B2 CsH, carriers: holes by PBEsol, with HSE06's band energies → hole mobility from full matrix elements, along the best axis 110 cm²/(V s), weighted hole mobility, the mobility times the density-of-states mass to the power 3/2 41 cm²/(V s), momentum relaxation time of holes 34 fs, acoustic phonons' share of the holes' resistance 5 %, holes' density-of-states mass on HSE06's bands 0.52 mₑ
KLiTe (space group P-6m2), carriers: holes by PBEsol, with HSE06's band energies → hole mobility from full matrix elements, along the best axis 20 cm²/(V s), hole mobility in the basal plane, where the crystal is tetragonal, trigonal or hexagonal 20 cm²/(V s), hole mobility along c, where the crystal is tetragonal, trigonal or hexagonal 4 cm²/(V s), weighted hole mobility, the mobility times the density-of-states mass to the power 3/2 15 cm²/(V s), momentum relaxation time of holes 6 fs, size of the Seebeck coefficient with 10¹⁸ holes per cm³, by that model 480 μV/K